{"formula": "K2UW2O10", "sg": "#62", "xc": "r²SCAN", "per-atom electron population of the occupied W(5d) states": 3.1, "mean energy of the filled tungsten 5d states measured from the valence band edge [eV]": -4.16, "per-atom electron population of the occupied O(2p) states": 4.7, "mean energy of the filled oxygen 2p states measured from the valence band edge [eV]": -2.36}
{"formula": "Sr2CaWO6", "sg": "C2/m", "xc": "r²SCAN", "per-atom electron population of the occupied W(5d) states": 3.0, "mean energy of the filled tungsten 5d states measured from the valence band edge [eV]": -3.87, "per-atom electron population of the occupied O(2p) states": 5.1, "mean energy of the filled oxygen 2p states measured from the valence band edge [eV]": -1.76}
{"formula": "Mg3Zn2Ga", "sg": "#65", "xc": "r²SCAN", "per-atom electron population of the occupied Zn(3d) states": 10, "occupied Zn 3d band center relative to the Fermi level [eV]": -7.70, "per-atom electron population of the occupied Ga(4s) states": 1.7, "occupied Ga 4s band center relative to the Fermi level [eV]": -6.26, "per-atom electron population of the occupied Ga(4p) states": 3.4, "occupied Ga 4p band center relative to the Fermi level [eV]": -2.97}
{"formula": "Na2BiCrF8", "sg": "#65", "xc": "r2SCAN+U", "per-atom electron population of the occupied F(2p) states": 5.7, "mean energy of the filled fluorine 2p states measured from the valence band edge [eV]": -3.47}
{"formula": "RbAgGa2Cl8", "sg": "#147", "xc": "r2SCAN+rVV10", "per-atom electron population of the occupied Rb(4p) states": 6.0, "mean energy of the filled rubidium 4p states measured from the valence band edge [eV]": -9.55, "per-atom electron population of the occupied Ag(4d) states": 9.9, "mean energy of the filled silver 4d states measured from the valence band edge [eV]": -1.40, "per-atom electron population of the occupied Ga(4s) states": 0.9, "mean energy of the filled gallium 4s states measured from the valence band edge [eV]": -8.59}
{"formula": "TaRu", "sg": "Pmma", "xc": "r²SCAN", "per-atom electron population of the occupied Ta(5d) states": 3.8, "occupied Ta 5d band center relative to the Fermi level [eV]": -3.28, "per-atom electron population of the occupied Ru(4d) states": 7.3, "occupied Ru 4d band center relative to the Fermi level [eV]": -3.29}
{"formula": "NaRhGeO4", "sg": "Imma", "xc": "r²SCAN", "per-atom electron population of the occupied O(2p) states": 5.0, "mean energy of the filled oxygen 2p states measured from the valence band edge [eV]": -3.98}
{"formula": "HfRhIrSn", "sg": "#119", "xc": "r²SCAN", "per-atom electron population of the occupied Hf(5d) states": 3.0, "occupied Hf 5d band center relative to the Fermi level [eV]": -3.69, "per-atom electron population of the occupied Rh(4d) states": 8.4, "occupied Rh 4d band center relative to the Fermi level [eV]": -3.23, "per-atom electron population of the occupied Ir(5d) states": 8.1, "occupied Ir 5d band center relative to the Fermi level [eV]": -3.50}
{"formula": "Y4In3Al", "sg": "#123", "xc": "r²SCAN", "per-atom electron population of the occupied Y(4d) states": 2.1, "occupied Y 4d band center relative to the Fermi level [eV]": -2.08, "per-atom electron population of the occupied In(5s) states": 1.2, "occupied In 5s band center relative to the Fermi level [eV]": -5.96, "per-atom electron population of the occupied In(5p) states": 2.2, "occupied In 5p band center relative to the Fermi level [eV]": -2.29}
{"formula": "La6MnSb15", "sg": "#44", "xc": "r2SCAN+rVV10", "per-atom electron population of the occupied Sb(5s) states": 1.6, "occupied Sb 5s band center relative to the Fermi level [eV]": -9.09, "per-atom electron population of the occupied Sb(5p) states": 3.4, "occupied Sb 5p band center relative to the Fermi level [eV]": -2.51}
{"formula": "ScSb3S6", "sg": "#11", "xc": "r2SCAN+rVV10", "per-atom electron population of the occupied Sc(3d) states": 1.6, "per-atom electron population of the occupied Sb(5s) states": 1.8, "mean energy of the filled antimony 5s states measured from the valence band edge [eV]": -8.63, "per-atom electron population of the occupied Sb(5p) states": 2.4, "per-atom electron population of the occupied S(3p) states": 4.6, "mean energy of the filled sulfur 3p states measured from the valence band edge [eV]": -3.07}
{"formula": "Hf2Pd2GaSb", "sg": "I-42d", "xc": "r²SCAN", "per-atom electron population of the occupied Ga(4p) states": 2.6, "mean energy of the filled gallium 4p states measured from the valence band edge [eV]": -2.11, "per-atom electron population of the occupied Sb(5s) states": 1.5, "mean energy of the filled antimony 5s states measured from the valence band edge [eV]": -10.29, "per-atom electron population of the occupied Sb(5p) states": 3.7, "mean energy of the filled antimony 5p states measured from the valence band edge [eV]": -3.67}
{"formula": "La5Au4Zn", "sg": "#123", "xc": "r²SCAN", "per-atom electron population of the occupied Zn(3d) states": 9.9, "occupied Zn 3d band center relative to the Fermi level [eV]": -7.17}
{"formula": "SrCaF5", "sg": "#123", "xc": "r²SCAN", "per-atom electron population of the occupied F(2p) states": 5.6, "occupied F 2p band center relative to the Fermi level [eV]": -1.31}
{"formula": "La2MnRh3Sb4", "sg": "P-4m2", "xc": "r²SCAN", "per-atom electron population of the occupied Rh(4d) states": 8.5, "occupied Rh 4d band center relative to the Fermi level [eV]": -2.57, "per-atom electron population of the occupied Sb(5s) states": 1.5, "occupied Sb 5s band center relative to the Fermi level [eV]": -10.14, "per-atom electron population of the occupied Sb(5p) states": 3.4, "occupied Sb 5p band center relative to the Fermi level [eV]": -3.69}
{"formula": "HfZrZn2", "sg": "#225", "xc": "r²SCAN", "per-atom electron population of the occupied Hf(5d) states": 3.5, "occupied Hf 5d band center relative to the Fermi level [eV]": -1.86, "per-atom electron population of the occupied Zr(4d) states": 3.6, "occupied Zr 4d band center relative to the Fermi level [eV]": -1.84, "per-atom electron population of the occupied Zn(3d) states": 9.9, "occupied Zn 3d band center relative to the Fermi level [eV]": -7.37}